Simulation summary

Au3InSr2Ge4 (No. 115) by DFT (PBEsol) => electronic density of states near the Fermi level (within about 0.4 eV) 0.301 states/eV per atom
TiMoSSe3 (P-6m2) by r²SCAN+D3(BJ) => electronic density of states near the Fermi level (within about 0.4 eV) 0.326 states/eV per atom